Calculated properties

bare Ru(0001) as against amorphous SiO2 with 4.1 × 10¹⁴ OH/cm², initial uptake of (1-ethyl-1,4-cyclohexadiene)(ethylbenzene)ruthenium after the inhibitor (dimethylamino)trimethylsilane (100 Pa; a full layer wherever it stays), precursor gas at 10 Pa; transition-state theory on r²SCAN+rVV10 (no better than guessing on published processes) (remark: this method missed its lab check on sticking probabilities; first steps on ideal surfaces, not a film's selectivity; one patch of a glass that a learned potential made; the limits are for a further step that takes 1 s or no time; the reference surface relaxed to a lower form; the slab has a lower form; this approach missed its lab check on selectivity; uptake on Ru(0001) is rough; uptake on SiO2 is rough); lower bound on the uptake rate on Ru(0001) relative to that on SiO2 at 150 °C, as log10: 15.2; lower bound on the uptake rate on Ru(0001) relative to that on SiO2 at 250 °C, as log10: 12.7; orders of magnitude by which uptake on Ru(0001) is faster than on SiO2 at 150 °C, upper limit: 18.7; orders of magnitude by which uptake on Ru(0001) is faster than on SiO2 at 250 °C, upper limit: 16.0